ZrSnSe4, Ga replacing Sn in a sheet, 25% Ga by r²SCAN -> height between the outermost atoms 3.498 Å, change in area per atom -1.318 %
orthorhombic CaTi2O4 (No. 63), Ag replacing Ca, 1 in 6 by r2SCAN+SOC (remark: doubtful: it includes the strain energy of another functional's geometry) -> substitution energy 4.43 eV
Be2Sn2PAs3 (C2) by MACE-MPA-0 (machine-learned potential) -> formation energy -0.20 eV per atom
tetragonal Ba3Al2O6 (No. 139) by MACE-MPA-0 (machine-learned potential) -> volume 15.3 Å³ per atom
BeZnTe2 (Pmn21), I substituting for Te (next to 3 Be and 1 Zn), 1 in 16 by GGA-PBEsol -> computed widest gap near the Fermi level 1.643 eV, computed gap between filled and empty levels 0.000 eV
tetragonal V2Pt3Zn (No. 123) by GGA-PBEsol -> formation energy -0.59 eV per atom
monoclinic Na2In2SiS6 (No. 9), I replacing S (site 1 of 6), 1 in 24 by HSE -> lattice constant a 12.14 Å, lattice constant b 8.042 Å, lattice constant c 12.58 Å, mean distance from the doped site to its 4 nearest neighbours 3.047 Å, change in volume per atom 3.519 %
monoclinic In3Se2S2 (No. 12), (010) facet, 7.7 Å film by PET-OMat-S (machine-learned potential) -> surface energy 0.13 J/m²
monoclinic Ag2F5 (No. 15), (100) facet, 13.5 Å film by HSEsol (remark: doubtful: it includes the strain energy of another functional's geometry) -> surface energy -0.34 J/m²
CsCl-type RhIn (Pm-3m), Na substituting for Rh, 1 in 16 by TPSS (remark: doubtful: it includes the strain energy of another functional's geometry) -> substitution energy 1.61 eV
orthorhombic Ga5NAs4 (No. 44), neutral Ga-site vacancy (next to 1 N), 30-atom cell by r²SCAN -> density of states within about 0.4 eV of the Fermi level 0.253 states/eV per atom
rhombohedral TaMo6 (No. 148) by GGA-PBEsol -> computed band gap 0.00 eV
Mg2GaSbN4 (Pmn21), Na substituting for Mg, 1 in 8 by r²SCAN -> net spin moment of the cell 1 μB, largest spin moment on one atom 0.313 μB
CaZnAsCl, S replacing Cl in a sheet, 1 in 8 by HSE (remark: doubtful) -> work function 5.40 eV
triclinic Ba3CoC4 (No. 2) by PBEsol+DMFT -> largest lasting moment of a d shell in the paramagnet 0.484 μB, largest instantaneous moment of a d shell 1.369 μB, mass enhancement of the quasiparticles 1.541
orthorhombic Ca2RhNi3Sb4 (No. 21) by HSE -> density of states within about 0.4 eV of the Fermi level 0.419 states/eV per atom